Calculated properties

According to r2SCAN meta-GGA, Ta2SiC in P63/mmc has a single-crystal elastic constant C33 of 381.5 GPa, a single-crystal elastic constant C44 of 217.4 GPa, a Poisson's ratio (Voigt–Reuss–Hill average) of 0.279, a longitudinal sound velocity vl (polycrystalline) of 5.724 km s⁻¹, a transverse sound velocity vt of the polycrystalline aggregate of 3.167 km s⁻¹ and a ΘD (elastic) of 438.9 K.